DFT results

Q: What does harmonic phonons in HSE06 (as a correction to r2SCAN's, with PBEsol+U's Born charges) give for MgFeO(BO$_{3}$) warwickite?
A: The root-mean-square displacement of Mg along one axis at 298 K by HSE06 is 0.074 Å and the mean frequency of Mg's vibrations by HSE06 is 318 cm⁻¹.